With r2SCAN meta-GGA, we obtain for tetragonal BaNi2As2 (space group I4/mmm) a compression modulus of 70 GPa.
With r2SCAN+U, we obtain for cryolite-type sodium hexafluoromanganate(III) a ΔEf of -3.0 eV/atom.